DFT results

1. Ba2SbO4 (I4/mmm): r2SCAN meta-GGA cell volume per atom 17.2 Å^3/atom
2. monoclinic Ga8Al3 (C2/m, no. 12): r2SCAN meta-GGA interband part of Im ε(ω) at a photon energy of 0.5 eV 207, interband part of Im ε(ω) at a photon energy of 0.75 eV 143, interband part of Im ε(ω) at a photon energy of 1 eV 82, interband part of Im ε(ω) at a photon energy of 1.25 eV 45, interband part of Im ε(ω) at a photon energy of 1.5 eV 33, interband part of Im ε(ω) at a photon energy of 2 eV 13
3. monoclinic Bi2PdAuO6 (P2_1/c, no. 14): r2SCAN meta-GGA ⟨V_Bader⟩(Bi) 18.9 Å^3, ⟨V_Bader⟩(Pd) 12.7 Å^3, ⟨V_Bader⟩(Au) 17.9 Å^3, ⟨V_Bader⟩(O) 12.5 Å^3
4. tetragonal FeCo5Al4 (P4/mmm, no. 123): r2SCAN meta-GGA ħω_p 3.68 eV, rms band velocity at the Fermi level 5.21 ×10⁵ m/s, bulk resistivity × electron mean free path 20.1 ×10⁻¹⁶ Ω m², smallest principal plasma frequency 2.89 eV, maximum plasma frequency 4.02 eV, resistivity–mean free path product along the best axis 16.8 ×10⁻¹⁶ Ω m²
5. hexagonal Mg6CuIn2 (P-62m, no. 189): r2SCAN meta-GGA color coordinate L* 92, redness (a*) 1, colour coordinate b* 0.00, C* 1
6. tetragonal Na2MnOsO6 (I4/m, no. 87): r2SCAN+U spectral reflectance R(λ) at 450 nm 38 %, spectral reflectance R(λ) at 550 nm 34 %, spectral reflectance R(λ) at 633 nm 28 %, spectral reflectance R(λ) at 650 nm 27 %
7. monoclinic BaCo2Sn2O7 (C2/m, no. 12): r2SCAN meta-GGA TCW -117 K
8. monoclinic C7H6N2O5 (Cc, no. 9): r2SCAN+rVV10 shifted to the HSE06 gap direct absorption edge (α = 1 μm⁻¹) 3.69 eV, calculated absorption onset relative to the band gap 0.01 eV, direct absorption edge (α = 10 μm⁻¹) 3.71 eV, optical absorption coefficient for vertical transitions at a wavelength of 589 nm 0.00 per μm, maximum theoretical PV efficiency for a 0.5-micrometer-thick absorber (direct absorption only) 0.6 %
9. tetragonal In2BiAs (I-42d, no. 122): r2SCAN+rVV10 interband part of Im ε(ω) at a photon energy of 3 eV 11, interband part of Im ε(ω) at a photon energy of 5 eV 9.4
10. tetragonal Sr2Ag3Zn4Al (P-4m2, no. 115): r2SCAN meta-GGA interband part of Im ε(ω) at a photon energy of 3 eV 4.5, interband part of Im ε(ω) at a photon energy of 5 eV 4.0
11. monoclinic Cs2TaBr4F2 (C2/m, no. 12): r2SCAN+rVV10 electron density-of-states effective mass 9.9 m0, effective conduction band density of states (300 K) 7.8e+20 cm^-3, gap to the next-higher conduction band in the same spin channel 0.00 eV, mh* 35 m0, density of states effective mass of holes 12 m0, 300 K effective density of valence-band states NV 1e+21 cm^-3
12. tetragonal Zr2PtIn (P4/mmm, no. 123): r2SCAN meta-GGA cell volume per atom 20.1 Å^3/atom